First-principles data

PBEsol on HSE06 geometries predicts that the $\mathrm{O_{N}}$–$\mathrm{C_{N}}$ center in c-BN (charge +1, spin 1/2, about C1 symmetry, nucleus: B with 3 N at 1.53 to 1.54 Å and 1 C at 1.72 Å, 1.72 Å from the atom with the most spin) has an isotropic ¹¹B hyperfine coupling a of 16.2 MHz, an axial ¹¹B hyperfine coupling b (A∥ = a + 2b) of 10.6 MHz, a quadrupole coupling eQVzz/h of ¹¹B of 0.46 MHz and a net spin on the atom (in its Voronoi cell) of 0.097 electrons.